DFT results

When Cs3FeO3 (P2_1/c) is calculated with PBE+U, the a-axis length is 7.460 Å, the cell length b is 12.33 Å, the cell parameter along the c axis is 7.955 Å and the lattice parameter β (conventional cell) is 106.1 degrees.
We ran DFT-PBE on Co2NiAs (I-4) and found that its a-axis length is 9.272 Å and its cell parameter along the c axis is 4.455 Å.
We ran DFT (r2SCAN) on ordered In0.6Al0.4As (Cm) (-1.5% biaxial strain in the (001) plane) and found that its a-axis length is 13.68 Å, its cell length b is 4.127 Å, its cell parameter along the c axis is 10.30 Å, its density ρ is 5.016 g/cm^3, its ⟨dNN⟩ is 2.514 Å and its distance from indium to the closest atom in its first coordination shell is 2.603 Å.
When W2MoSi6 (C222) (+1% uniaxial strain along [001]) is calculated with DFT-PBE, the a-axis length is 4.601 Å, the cell length b is 7.976 Å, the cell parameter along the c axis is 6.698 Å, the density ρ is 8.541 g/cm^3, the ⟨dNN⟩ is 2.590 Å and the distance from molybdenum to the closest atom in its first coordination shell is 2.598 Å.
When ordered W0.8Mo0.2N (P-6m2) (+3% uniaxial strain along [0001]) is calculated with DFT-PBEsol, the a-axis length is 2.822 Å, the cell parameter along the c axis is 14.79 Å, the density ρ is 14.68 g/cm^3, the ⟨dNN⟩ is 2.186 Å, the distance from nitrogen to the closest atom in its first coordination shell is 2.153 Å and the longest N–neighbour distance in the first coordination sphere is 2.243 Å.
When ordered W0.25Mo0.75S2 (Imm2) (+1.2% biaxial strain in the (010) plane) is calculated with PBE+D3(BJ), the a-axis length is 3.189 Å, the cell length b is 24.07 Å, the cell parameter along the c axis is 5.522 Å, the density ρ is 5.706 g/cm^3, the ⟨dNN⟩ is 2.408 Å and the distance from sulfur to the closest atom in its first coordination shell is 2.406 Å.
We ran DFT-PBEsol on Ru3CoAl6 (P3m1) and found that its a-axis length is 4.128 Å, its cell parameter along the c axis is 10.03 Å, its density ρ is 5.879 g/cm^3, its ⟨dNN⟩ is 2.471 Å, its distance from ruthenium to the closest atom in its first coordination shell is 2.462 Å and its longest Ru–neighbour distance in the first coordination sphere is 2.841 Å.
As measured, unstrained TaN (hexagonal, P-62m) has a density of 14.1 g/cm³ (directly measured, not X-ray density). As measured, unstrained TaN (ε, hexagonal, P-62m) has a = 5.191, c = 2.906 Å. We ran DFT-PBEsol on ε-TaN (P-62m) (+0.8% uniaxial strain along [0001]) and found that its a-axis length is 5.175 Å, its cell parameter along the c axis is 2.920 Å, its density ρ is 14.34 g/cm^3, its ⟨dNN⟩ is 2.078 Å, its distance from tantalum to the closest atom in its first coordination shell is 2.038 Å and its longest Ta–neighbour distance in the first coordination sphere is 2.160 Å.
We ran DFT-PBEsol on MgZnSnO4 (Imma) (+2% biaxial strain in the (001) plane) and found that its a-axis length is 6.174 Å, its cell length b is 6.363 Å, its cell parameter along the c axis is 8.476 Å, its density ρ is 5.433 g/cm^3, its ⟨dNN⟩ is 2.036 Å and its distance from zinc to the closest atom in its first coordination shell is 2.133 Å.
When unstrained SrRuO3 (orthorhombic perovskite, Pnma) is measured, the density is 6518 kg/m³. When tetragonal SrRuO3 (I4/mcm) (+1.6% biaxial strain in the (001) plane) is calculated with DFT-PBEsol, the a-axis length is 5.570 Å, the cell parameter along the c axis is 7.803 Å, the density ρ is 6.493 g/cm^3, the ⟨dNN⟩ is 2.088 Å, the distance from strontium to the closest atom in its first coordination shell is 2.539 Å and the longest Sr–neighbour distance in the first coordination sphere is 3.026 Å.
We ran DFT-PBE on NaLiTaNbO6 (R3) and found that its a-axis length is 5.389 Å, its cell parameter along the c axis is 13.94 Å, its density ρ is 5.682 g/cm^3, its ⟨dNN⟩ is 1.983 Å, its distance from oxygen to the closest atom in its first coordination shell is 1.902 Å and its longest O–neighbour distance in the first coordination sphere is 2.324 Å.
In the lab, SrSnO3 (perovskite, Pnma) shows a density of 6.434 g/cm³ (from unit-cell volume). When cubic SrSnO3 (Pm-3m) is calculated with DFT-PBEsol, the a-axis length is 4.055 Å, the density ρ is 6.333 g/cm^3, the ⟨dNN⟩ is 2.196 Å, the distance from strontium to the closest atom in its first coordination shell is 2.867 Å and the longest Sr–neighbour distance in the first coordination sphere is 2.867 Å.
When YScIn2N4 (Pm) is calculated with DFT (r2SCAN), the a-axis length is 5.731 Å, the cell length b is 3.339 Å, the cell parameter along the c axis is 10.92 Å, the density ρ is 6.763 g/cm^3, the ⟨dNN⟩ is 2.315 Å and the lattice parameter β (conventional cell) is 99.60 degrees.
When Sr2InNbO6 (P4/mmm) is calculated with DFT-PBEsol, the a-axis length is 4.072 Å, the cell parameter along the c axis is 8.237 Å, the density ρ is 5.822 g/cm^3 and the ⟨dNN⟩ is 2.143 Å.
We ran rev-vdW-DF2 on ordered Si1.5Ge0.5C (P3m1) and found that its a-axis length is 3.035 Å, its cell parameter along the c axis is 20.85 Å, its density ρ is 3.612 g/cm^3, its ⟨dNN⟩ is 1.984 Å, its distance from carbon to the closest atom in its first coordination shell is 1.862 Å and its longest C–neighbour distance in the first coordination sphere is 1.913 Å.
We ran PBE+D3(BJ) on ZrSnO4 (P-3m1) (+0.75% biaxial strain in the (0001) plane) and found that its a-axis length is 3.271 Å, its cell parameter along the c axis is 9.092 Å, its density ρ is 5.400 g/cm^3, its ⟨dNN⟩ is 2.126 Å, its distance from tin to the closest atom in its first coordination shell is 2.132 Å and its longest Sn–neighbour distance in the first coordination sphere is 2.132 Å.
We ran DFT-PBE on Cd3Zn3C2Te2 (Cmm2) and found that its a-axis length is 7.234 Å, its cell length b is 8.326 Å, its cell parameter along the c axis is 6.908 Å, its density ρ is 6.485 g/cm^3, its ⟨dNN⟩ is 2.314 Å and its distance from tellurium to the closest atom in its first coordination shell is 2.824 Å.
When MnFeCoNi (Pmm2) (-0.8% biaxial strain in the (001) plane) is calculated with DFT-PBEsol, the a-axis length is 2.417 Å, the cell length b is 3.447 Å, the cell parameter along the c axis is 4.910 Å, the density ρ is 9.273 g/cm^3, the ⟨dNN⟩ is 2.400 Å and the distance from cobalt to the closest atom in its first coordination shell is 2.397 Å.
When Y2Sc3Al2N7 (R3m) (-0.5% biaxial strain in the (0001) plane) is calculated with DFT-PBEsol, the a-axis length is 3.155 Å, the cell parameter along the c axis is 54.37 Å, the density ρ is 4.939 g/cm^3, the ⟨dNN⟩ is 2.213 Å, the distance from yttrium to the closest atom in its first coordination shell is 2.334 Å and the longest Y–neighbour distance in the first coordination sphere is 2.339 Å.
We ran PBE+U on Na2MnZnF6 (P4/mmm) and found that its a-axis length is 4.138 Å and its cell parameter along the c axis is 8.243 Å.
We ran PBE+U on CoZnFe4O8 (F-43m) and found that its a-axis length is 8.529 Å.
When SrIrCd4 (Pmma) (-1.5% biaxial strain in the (001) plane) is calculated with DFT-PBEsol, the a-axis length is 8.405 Å, the cell length b is 4.256 Å, the cell parameter along the c axis is 7.607 Å, the density ρ is 8.902 g/cm^3, the ⟨dNN⟩ is 2.775 Å and the distance from cadmium to the closest atom in its first coordination shell is 2.639 Å.
We ran DFT-PBE on Pb6SSe2Te3 (C2) (+2.4% biaxial strain in the (100) plane) and found that its a-axis length is 7.663 Å, its cell length b is 13.93 Å, its cell parameter along the c axis is 7.984 Å, its density ρ is 7.535 g/cm^3, its ⟨dNN⟩ is 3.012 Å and its distance from lead to the closest atom in its first coordination shell is 2.852 Å.
When Sr2SnZrO6 (Pmm2) (at 8 GPa) is calculated with DFT-PBEsol, the a-axis length is 4.044 Å, the cell length b is 8.037 Å, the cell parameter along the c axis is 4.052 Å, the density ρ is 6.066 g/cm^3, the ⟨dNN⟩ is 2.160 Å and the distance from tin to the closest atom in its first coordination shell is 1.988 Å.